Formula & Space group & Theory & Remark & Highest-frequency Γ mode without LO–TO splitting [cm-1] \\
\hline
tetragonal Na$_{2}$HgTe$_{2}$ & I4/mmm & PET-OMAD-S (machine-learned potential) & without LO-TO splitting & 208 \\
hexagonal Nb$_{3}$Mo$_{3}$Ge$_{2}$Si & P$\bar{6}$2m & DFT (PBEsol) & without LO-TO splitting & 463 \\